1. Bi2S3 (space group P2_1/m): r2SCAN calculated density 5.836 g/cm3, mean nearest-neighbour distance 2.701 angstrom, a-axis length 7.371 angstrom, b-axis length 4.037 angstrom, cell length c 9.840 angstrom, angle between the a and c axes of the conventional cell 92.19 ° [measured: Bi2S3 (bismuthinite, stibnite type, Pnma): density 6.8081 g/cm³ (299 K, X-ray diffraction)]
2. Nb2SrBaO6 (space group Fm-3m): r2SCAN calculated density 6.242 g/cm3, mean nearest-neighbour distance 2.203 angstrom, a-axis length 8.139 angstrom, ⟨dNN⟩ (Nb site, 6-fold coordination) 2.035 angstrom
3. Al6CoLa (space group P4/mmm): r2SCAN calculated density 4.033 g/cm3, mean nearest-neighbour distance 2.574 angstrom, a-axis length 4.205 angstrom, cell length c 8.377 angstrom, ⟨dNN⟩ (Al site, 5-fold coordination) 2.593 angstrom
4. Nb3TiTa2C6 (space group P3m1): r2SCAN calculated density 7.594 g/cm3, mean nearest-neighbour distance 2.071 angstrom, a-axis length 3.412 angstrom, cell length c 16.49 angstrom, ⟨dNN⟩ (Nb site, 4-fold coordination) 2.087 angstrom
5. C6F6 (space group P2_1/c): r²SCAN+D3(BJ) calculated density 2.170 g/cm3, mean nearest-neighbour distance 1.329 angstrom, a-axis length 5.918 angstrom, b-axis length 4.624 angstrom, cell length c 10.51 angstrom, angle between the a and c axes of the conventional cell 98.26 ° [measured: C6F6 (phase not stated): density 2.7 g/cm³]
6. AsS (space group P6_3mc): r²SCAN+D3(BJ) calculated density 3.687 g/cm3, mean nearest-neighbour distance 2.227 angstrom, a-axis length 4.664 angstrom, cell length c 5.115 angstrom, shortest interatomic distance involving As 2.227 angstrom [measured: AsS (realgar, P21/c): density 3.48 g/cm³]
7. CsLiAg4Bi2 (space group P3m1): r2SCAN calculated density 7.159 g/cm3, mean nearest-neighbour distance 2.961 angstrom, a-axis length 4.849 angstrom, cell length c 11.27 angstrom, d_avg (Ag site to first-shell neighbours) 3.039 angstrom
8. GaS (space group P-3m1): HSE06+D3 calculated density 3.873 g/cm3, mean nearest-neighbour distance 2.327 angstrom, a-axis length 3.587 angstrom, cell length c 7.833 angstrom, d_avg (Ga site to first-shell neighbours) 2.327 angstrom [measured: GaS (hexagonal (lamellar), P63/mmc): density 3.86 g/cm³]